Simulation summary

Within HSE06, a two-dimensional crystal of BN (P-6m2) (1 monolayer) is found to have an electron affinity of 1.00 eV. In experiments on BN (cubic, F-43m), the electron affinity is -0.3 eV. a (0 1 0)-oriented ZnSiS₃ surface (Cc) (5.6-Å-thick slab) was studied in HSE06@PBE, where its electron affinity equals 4.36 eV. Within r2SCAN+rVV10, a thin film exposing the (001) face of LiI (thickness: approx. 15 Å) is found to have an electron affinity of 1.21 eV. Within PBEsol, a (1 0 0)-oriented ordered Ga₀.₂₅Al₀.₇₅N surface (Pmn2₁) (6.3-Å-thick slab) is found to have an electron affinity of 3.37 eV. A two-dimensional crystal of PtS₂ (P-3m1) (4 layers thick) was studied in LDA, where its electron affinity equals 5.16 eV. Within LDA, the (110) surface of Ga2S3 (Imm2) (13.7 Å film) is found to have an electron affinity of 4.43 eV. a (1 0 0)-oriented In₃PAs₂ surface (I-4m2) (8.5-Å-thick slab) was studied in r²SCAN, where its electron affinity equals 3.96 eV. Within PBE+D3(BJ), a two-dimensional crystal of SnO (Pmn2₁) (1 monolayer) is found to have an electron affinity of 2.85 eV. In the lab, SnO (P4/nmm) shows an electron affinity of 3.8 eV (printed film about 4 nm thick, UPS). Within PBE, the (110) surface of rutile MgF2 (P42/mnm) (6.5 Å film) is found to have an electron affinity of 3.00 eV. A sheet of Ge4Se3S was studied in PBE, where its electron affinity equals 3.38 eV. Within PBE, the (10-10) surface of MgZnSe2 (P63mc) (10.8 Å film) is found to have an electron affinity of 4.01 eV. A sheet of InGaSSe (P-3m1) (2 layers) was studied in r2SCAN+rVV10, where its electron affinity equals 4.52 eV.